Compound & Space group & Theory & Remark & Result \\
\hline
IrZr & Cmcm, no. 63 & PBEsol + Boltzmann transport & the same calculation in r2SCAN missed its lab check & electron-phonon resistivity at 673 K along [100] 19.1 μΩ cm; ρ$_{ph}$ along the b axis at 673 K 97.1 μΩ cm; phonon-limited electrical resistivity along c at 673 K 35.6 μΩ cm; average electrical resistivity over crystal directions at 673 K, phonon scattering only 33.0 μΩ cm \\
ε-InNi & P6/mmm, no. 191 & RPBE + Boltzmann transport & the same calculation in r2SCAN missed its lab check & electron-phonon resistivity at 673 K along [100] 70.1 μΩ cm; phonon-limited electrical resistivity along c at 673 K 10.7 μΩ cm; average electrical resistivity over crystal directions at 673 K, phonon scattering only 24.6 μΩ cm \\